DFT results

[r2SCAN+D4] elemental selenium (Se) [#152], neutral vacancy (V_Se), supercell size: 27 atoms, reference: pure elements (remark: doubtful: it includes the strain energy of another functional's geometry): E_f = 1.2 eV
[PBE] wurtzite CdS [P63mc], neutral S vacancy, under -1.6% of biaxial strain in the (0001) plane, 36-atom cell, Cd-rich: E_f = 1.2 eV
[PBE] tetragonal argentic oxide, neutral O self-interstitial (Oᵢ), 32-atom supercell, Ag-rich conditions (remark: doubtful: it includes the strain energy of another functional's geometry): E_f = 1.6 eV
[SevenNet-l3i5 (machine-learned potential)] Hf₂Al₃ [#43], neutral Al self-interstitial (Alᵢ), 30-atom supercell, Hf-rich conditions: E_f = 3.2 eV
[LDA] Zn₄S₂SeTe [#6], neutral Zn on the Te site (Zn_Te), supercell size: 32 atoms, reference: pure elements (remark: doubtful: it includes the strain energy of another functional's geometry): E_f = 4.1 eV
[vdW-DF] CaZrO3 [P3m1], neutral O interstitial, under +2% of biaxial strain in the (0001) plane (on the ordered crystal's own axes), 30-atom cell, from the pure elements (remark: doubtful: it includes the strain energy of another functional's geometry): E_f = 1.1 eV
[LAK] orthorhombic BaSi2 [Pnma], neutral Si interstitial, 24-atom cell, Ba-rich (remark: doubtful: it includes the strain energy of another functional's geometry): E_f = 3.1 eV
[r²SCAN] Li₂Mg₃As₂S [#123], neutral As vacancy (V_As), supercell size: 32 atoms, reference: pure elements (remark: doubtful: it includes the strain energy of another functional's geometry): E_f = 2.1 eV
[SevenNet-l3i5 (machine-learned potential)] α-aluminium trifluoride [#167], neutral F vacancy (V_F), 32-atom supercell, F-rich conditions: E_f = 6.5 eV
[PBE+D3] GaAl₃N₄ [#111], neutral interstitial Li atom (Liᵢ), in-plane strain: -3% biaxial, plane: (001), cell size: 32 atoms, μ_i = μ_i(pure element): E_f = 2.5 eV
[MACE-MPA-0 (machine-learned potential)] TiMoSe₂Te₂ [#156], neutral Te vacancy (V_Te) (next to 3 Ti), supercell size: 24 atoms, reference: pure elements (remark: doubtful: it includes the strain energy of another functional's geometry): E_f = 0.8 eV
[MACE-MPA-0+D3(BJ) (machine-learned potential)] Al₅P₄As [#160], neutral P vacancy (V_P) (site 1 of 4), supercell size: 30 atoms, reference: pure elements: E_f = 3.7 eV